Calculated properties

transition-state theory on optB88-vdW//r²SCAN+rVV10 run on pristine (100) surface of TiN, MoO2Cl2 adsorbed on a full inhibitor layer of 2,2,6,6-tetramethyl-3,5-heptanedione (enol) (bound by Hthd → C11H19O2* + ½ H2; 1.7 per nm²), less one molecule per cell,, cell footprint 1.78 nm², gas pressure set to 10 Pa (remark: not checked against measurements; its electronic state is in doubt; with estimated vibrations) finished: log10 of the equilibrium fractional coverage by the intact molecule at 400 °C, ignoring reactions = 0.0
transition-state theory on HSE06-D3(BJ)//r²SCAN+rVV10 run on methylated amorphous SiO2 (a model of SiOCH), with 2.8 Si-CH3 and 1.4 OH per nm², reaction Ru(tmm)(CO)3 → Ru(tmm)(CO)2* + CO (Ru(tmm)(CO)3 = tricarbonyl(trimethylenemethane)ruthenium) at a full inhibitor layer of 1,3-diisopropylimidazol-2-ylidene (bound by IiPr + H* → C9H17N2*; 0.7 per nm²), 1.45 nm² cell, gas at 10 Pa (remark: not checked against measurements; from a constrained structure, not a true saddle; one patch of a glass that a learned potential made; the slab may have a lower form; with estimated vibrations) finished: log10(k/s⁻¹) from the adsorbed state at 250 °C = -13.9
r²SCAN+rVV10 run on hydrogen-terminated 4H-SiC(0001) surface with one H bonded to each topmost Si, reaction Si-H* + Hf(NEtMe)4 → Si-NEtMe* + HfH(NEtMe)3 (Hf(NEtMe)4 = tetrakis(ethylmethylamido)hafnium), A = 1.56 nm² per cell (remark: not checked against measurements; on the hexagonally stacked one of this polytype's two terraces; the gaseous product is hardly bound there) finished: adsorbed-product state energy with respect to the isolated reactants = 1.73 eV
optB88-vdW//r²SCAN+rVV10 run on clean Pt(111), reaction C6H15O3Si* + H2O → Si(nPr)(OMe)3 + OH* at a full inhibitor layer of trimethoxy(propyl)silane (bound by Si(nPr)(OMe)3 → SiC6H15O3* + ½ H2; 1.8 per nm²), A = 1.67 nm² per cell (remark: r2SCAN+rVV10 missed its lab check on layers' densities and losses) finished: E_TS − E_IS, with the adsorbed state as initial state (IS) = 1.68 eV, ΔE_TS (vs. separated reactants) = 1.16 eV, adsorbed-product state energy with respect to the isolated reactants = 0.20 eV, overall reaction energy, separated reactants to separated products = 1.62 eV, reaction energy for desorption of the gaseous product = 1.42 eV
transition-state theory on optB88-vdW//r²SCAN+rVV10 run on clean W(110), reaction [C4H9S]* + ZrCl4 → Cl* + [C4H9S]ZrCl3* at a full inhibitor layer of butanethiol (bound by BuSH → C4H9S* + ½ H2; 6.1 per nm²), less one molecule per cell,, cell footprint 1.48 nm², gas pressure set to 10 Pa (remark: not checked against measurements; from a constrained structure, not a true saddle; the reference layer relaxed to a lower form; the top may be a constrained point on the way into the layer; with estimated vibrations) finished: log10 of the net rate per site in s⁻¹ at 150 °C, ignoring competing reactions = -5.7, log10 of the net rate per site in s⁻¹ at 250 °C, ignoring competing reactions = -4.7, log10 of the net rate per site in s⁻¹ at 350 °C, ignoring competing reactions = -4.3
transition-state theory on rev-vdW-DF2//r²SCAN+rVV10 run on clean Mo(110), reaction [C6H5N]H* + InCp → [C6H5N]In* + CpH (InCp = (cyclopentadienyl)indium) at a full inhibitor layer of aniline (bound by aniline → C6H6N* + ½ H2; 2.6 per nm²), cell footprint 1.54 nm², gas pressure set to 10 Pa (remark: not checked against measurements; with estimated vibrations) finished: E_a,des of the gaseous product at 250 °C (Arrhenius) = 0.54 eV, log10 k_des (k_des in s⁻¹) for the gaseous product at 250 °C = 11.9
RPBE//r²SCAN+rVV10 run on bare Ru(0001), Si(NCO)4 adsorbed, 1.01 nm² cell (remark: not checked against measurements) finished: ΔE_ads for the molecularly adsorbed state (negative = stable) = 0.18 eV
HSE06-D3(BJ)//r²SCAN+rVV10 run on wurtzite CoO(0001) with 5.7 bridging OH per nm² (a model of cobalt's native oxide), reaction O-H* + HfCl4 → O-HfCl3* + HCl at a full inhibitor layer of (dimethylamino)trimethylsilane (bound by SiMe3(NMe2) + H* → SiC3H9* + C2H7N; 2.8 per nm²), less one molecule per cell,, 1.40 nm² cell (remark: not checked against measurements; from a constrained structure, not a true saddle; the products lie above the transition state) finished: ΔE_TS (vs. separated reactants) = -2.63 eV, increase in TS energy caused by the inhibitor, relative to the uninhibited surface, each at its best site = 0.07 eV